Calculated properties

## rutile-structured TiO2 with 2 aluminum substituted for titanium and 1 missing oxygen atom per 16 formula units, one quasi-random cell, stress-free
r²SCAN+rVV10 results
remark: not checked against measurements
energy relative to 0.875 rutile TiO2 + 0.063 corundum Al2O3: 109.5 meV per formula unit